Zr2GaN (R3m) / DFT-r2SCAN / partial DOS of Zr 4d states at E_F per eV and Zr atom 0.57 / partial DOS of Ga 4s states at E_F per eV and Ga atom 0.014 / partial DOS of Ga 4p states at E_F per eV and Ga atom 0.20 / partial DOS of N 2p states at E_F per eV and N atom 0.044
ZrMnAs (I4/mmm) / DFT-r2SCAN / partial DOS of Zr 4d states at E_F per eV and Zr atom 0.63 / partial DOS of Mn 3d states at E_F per eV and Mn atom 0.50 / partial DOS of As 4s states at E_F per eV and As atom 0.008 / partial DOS of As 4p states at E_F per eV and As atom 0.076
Mg5Pd10Si16 (F-43m) / DFT-r2SCAN / partial DOS of Pd 4d states at E_F per eV and Pd atom 0.13 / partial DOS of Si 3p states at E_F per eV and Si atom 0.17
InSn2Bi (I-42d) / r2SCAN+rVV10 / partial DOS of In 5s states at E_F per eV and In atom 0.012 / partial DOS of In 5p states at E_F per eV and In atom 0.086 / partial DOS of Sn 5s states at E_F per eV and Sn atom 0.017 / partial DOS of Sn 5p states at E_F per eV and Sn atom 0.10 / partial DOS of Bi 6s states at E_F per eV and Bi atom 0.018 / partial DOS of Bi 6p states at E_F per eV and Bi atom 0.073